DFT results

| crystal | space group | system | method | remark | result |
|---|---|---|---|---|---|
| NaH₂I | P2₁/m | - | DD-r2SCANH | - | calculated band gap E_g 7.49 eV |
| SrAgZnSi₂ | I4̄m2 | - | SevenNet-l3i5 (machine-learned potential) | - | elastic stiffness c44 29.90 GPa; Hill-averaged Poisson ratio 0.326; longitudinal sound velocity v_l (polycrystalline) 4.330 km/s; aggregate shear-wave velocity V_S 2.199 km/s; Debye temperature from elastic constants 271.0 K |
| TaW2Mo | Immm | at 4 GPa | DFT-PBEsol | - | average DOS within approximately ±0.2 eV of the Fermi level 0.390 states/eV per atom; average Fermi velocity 7.985 10⁵ m/s |
| YLu₅WO₁₂ | P1 | - | DFT (r2SCAN) | - | average high-frequency dielectric constant 4.358; directionally averaged long-wavelength refractive index 2.087 |
| Na₂NiZnO₄ | P2/m | uniaxial [100] strain of -1.2% | PET-MAD-S 1.6 (machine-learned potential) | - | lowest zone-centre optic mode frequency (negative when imaginary) 154.4 1/cm |
| Ti₂Sn | P6₃/mmc | - | WC | doubtful | average DOS within approximately ±0.2 eV of the Fermi level 0.564 states/eV per atom |
| Co2TiSi2 | I4/mmm | - | MS2 | doubtful: it includes the strain energy of another functional's geometry | E_f -0.53 eV per atom |
| GaVO₄ | P2/c | - | SevenNet-l3i5 (machine-learned potential) | - | cell volume per atom 10.1 Å³/atom |
| Hf2Ti2CN3 | Pmm2 | - | PET-OMat-S (machine-learned potential) | - | cell volume per atom 10.9 Å³/atom |
| Ti₂Ge₅C₇ | R3m | -1.2% isotropic strain within the (0001) plane | PET-OMat-S (machine-learned potential) | - | cell volume per atom 12.3 Å³/atom |
| Sr4HfPbO8 | P2/m | +2.25% shear strain between [001] and [010] | evGW0@PBEsol | - | calculated band gap E_g 3.34 eV |
| CsMg₃ZnPAs₂ | Pmm2 | - | DFT-PBEsol | - | calculated lowest direct bandgap 0.994 eV |
| SrMg₂Sn₂ | I4/mmm | - | DFT (LDA) | - | calculated band gap E_g 0.00 eV |
| SrBiS2Cl | C2/m | - | DFT (r2SCAN) | - | E_f -1.54 eV per atom |
| KTlGeCl₆ | F4̄3m | - | r2SCANh | - | calculated band gap E_g 3.14 eV |
| ZrTaW2Si2 | Fmm2 | - | WC | - | average DOS within approximately ±0.2 eV of the Fermi level 0.763 states/eV per atom |
| Hf2TiRh9 | P-3m1 | - | hybrid DFT (HSE06) | - | calculated band gap E_g 0.00 eV |
| HfZrPtS₆ | P3m1 | - | DFT (LDA) | - | calculated band gap E_g 0.23 eV |
| Ti₂Se₃ | R3̄c | +1% isotropic strain within the (0001) plane | DFT (LDA) | without LO-TO splitting | highest Γ-point phonon frequency 314 1/cm |
| CaScSeS | R3m | - | DFT-PBEsol | - | compression modulus 76 GPa |
| InAlBAs3 | Pmn21 | - | PET-OMAD-S (machine-learned potential) | without LO-TO splitting | highest Γ-point phonon frequency 586 1/cm |
| TlTeS | P1 | +0.75% isotropic strain within the (001) plane | MS1 | - | cell volume per atom 33.0 Å³/atom |
| Ti₄CoNi₇ | P2/m | - | hybrid DFT (HSE06) | doubtful: the cell and its end members may not have kept one structure | E_mix (ref. TiCo₂ and TiNi₂, both Fd3̄m) -16.74 meV per atom |
| NbW | Cmmm | at 7.5 GPa | DFT-PBEsol | - | average DOS within approximately ±0.2 eV of the Fermi level 0.564 states/eV per atom; average Fermi velocity 8.181 10⁵ m/s; orientationally averaged unscreened plasma frequency 8.436 eV; direction-averaged resistivity scaling figure of merit (ρ_0λ) 6.521 10⁻¹⁶ Ω m² |
| BeMg3O4 | I-42m | - | hybrid DFT (HSE06) | - | calculated band gap E_g 5.63 eV |
| Y₂CrN | R3̄m | -1.5% isotropic strain within the (0001) plane | MS-B86bl | - | cell volume per atom 20.2 Å³/atom |
| Ta₈In | I4/mmm | - | DFT-PBEsol | - | cell volume per atom 18.0 Å³/atom |
| TiZr₂S₂Se₄ | C2/m | +2.25% isotropic strain within the (010) plane | GFN1-xTB (tight binding) | doubtful: it relaxed to a cell whose proportions differ from the given one's by over 8% | average DOS within approximately ±0.2 eV of the Fermi level 1.090 states/eV per atom; average in-plane normal stress (+ tensile, − compressive) 1.674 GPa |
| ThCdNAs | R3̄m | uniaxial [112̄0] strain of +0.75% | DFT-PBEsol | - | lowest zone-centre optic mode frequency (negative when imaginary) 61.38 1/cm |
| VSn₂S₅Se | P3m1 | - | rVV10 | - | net magnetization 0.11 μB/atom |
| Zr₄AlAsN₂ | P6̄m2 | cell parameters taken from Ti₄AlAsN₂ | hybrid DFT (HSE06) | - | calculated band gap E_g 0.00 eV |
| NbOsAs | F4̄3m | cell parameters taken from NbOsSb | DFT (r2SCAN) | doubtful: the gap is so narrow that the bands may be crossed or inverted | calculated band gap E_g 0.12 eV |